Ca2Se4Sn(010) surface (space group Pbam), t_film = 17.5 Å by DFT-HSE06 → calculated energy gap 1.22 eV